| Formula | Symmetry | Case | Functional | Result |
|---|---|---|---|---|
| AlSb | - | sheet, -1.5% uniaxial strain in its plane, at right angles to a shortest lattice vector | PBEsol | avg. NN distance rNN 2.787 angstrom; geometric thickness (center to center of the outermost atoms) 5.921 angstrom; distance from aluminum to the closest atom in its first coordination shell 2.761 angstrom; maximum first-shell Al–neighbour separation r_max 2.813 angstrom; in-plane strain perpendicular to the loading direction 1.935 % |
| CoRhS2Br2 | - | sheet | LDA | avg. NN distance rNN 2.304 angstrom; geometric thickness (center to center of the outermost atoms) 5.480 angstrom; cell parameter a 3.402 angstrom; b-axis lattice constant 4.443 angstrom; Rh-site bond length averaged over the 6 nearest neighbours 2.363 angstrom |
| gallium sulfide GaS | - | sheet, +2.4% biaxial strain in its plane | PBE | avg. NN distance rNN 2.399 angstrom; geometric thickness (center to center of the outermost atoms) 4.564 angstrom; distance from gallium to the closest atom in its first coordination shell 2.399 angstrom; maximum first-shell Ga–neighbour separation r_max 2.473 angstrom |
| Ca2Br3Cl | Pm | +2.4% uniaxial strain along [001], other dimensions held | r2SCAN | avg. NN distance rNN 2.842 angstrom; distance from chlorine to the closest atom in its first coordination shell 2.774 angstrom; maximum first-shell Cl–neighbour separation r_max 2.791 angstrom |
| tetragonal SiS2 | I-42d | +1.6% biaxial strain in the (001) plane, other dimensions held | PBE | avg. NN distance rNN 2.157 angstrom; distance from sulfur to the closest atom in its first coordination shell 2.157 angstrom; maximum first-shell S–neighbour separation r_max 2.157 angstrom |
| rubidium iodide RbI | Fm-3m | on the lattice of RbBr | PBE | avg. NN distance rNN 3.511 angstrom; I-site bond length averaged over the 6 nearest neighbours 3.511 angstrom |
| AuPdPtSn intermetallic | F-43m | on the lattice of AuCuPtSn | PBE | avg. NN distance rNN 2.802 angstrom; Pd-site bond length averaged over the 8 nearest neighbours 2.802 angstrom |
| lead oxide PbO | - | sheet, +1.5% biaxial strain in its plane | PBEsol | avg. NN distance rNN 2.332 angstrom; geometric thickness (center to center of the outermost atoms) 2.349 angstrom; distance from oxygen to the closest atom in its first coordination shell 2.332 angstrom; maximum first-shell O–neighbour separation r_max 2.332 angstrom |
| ordered In0.4Ga0.6As | R3m | +1.5% biaxial strain in the (0001) plane, other dimensions held | PBEsol | avg. NN distance rNN 2.504 angstrom; distance from indium to the closest atom in its first coordination shell 2.602 angstrom; maximum first-shell In–neighbour separation r_max 2.647 angstrom |
| ordered Sn0.5Si1.5C3 | R3m | on the lattice of GeSi3C6 | rev-vdW-DF2 | avg. NN distance rNN 1.748 angstrom; Sn-site bond length averaged over the 4 nearest neighbours 2.354 angstrom |
| 3C-SiC | F-43m | +1% biaxial strain in the (001) plane, other dimensions held | PBEsol | avg. NN distance rNN 1.900 angstrom; distance from silicon to the closest atom in its first coordination shell 1.900 angstrom; maximum first-shell Si–neighbour separation r_max 1.900 angstrom |
| GeO | - | sheet | PBEsol | avg. NN distance rNN 2.071 angstrom; geometric thickness (center to center of the outermost atoms) 2.113 angstrom; cell parameter a 3.563 angstrom; Ge-site bond length averaged over the 4 nearest neighbours 2.071 angstrom |